Simulation summary

| Crystal | Case | Theory | Remark | A_iso(¹¹⁵In) [MHz] | Principal value of A(¹¹⁵In) with the smallest magnitude [MHz] | Intermediate-magnitude principal value of the ¹¹⁵In hyperfine tensor [MHz] | Largest-magnitude principal value of the ¹¹⁵In hyperfine tensor [MHz] |
|---|---|---|---|---|---|---|---|
| amorphous InGaZnO4 (cooled at 3 K/ps) | In atom (neighbours O at 2.06, 2.08, 2.14, 2.22 and 2.34 Å; nearest metal Ga at 3.03 Å; 4.93 Å from the defect) at an O vacancy holding one H (charge 0; as H on metal; the missing O was bonded to 2 In and 1 Zn; nearest metals In at 1.9 Å, In at 2.1 Å, Zn at 2.1 Å, Ga at 3.3 Å and Zn at 3.4 Å) | LAK on r²SCAN geometries | not checked against measurements; a learned potential made the glass; it may ionize in a larger cell; the isotropic part lacks core polarization; this form is never the stable one in HSE06 | 132 | 131 | 131 | 135 |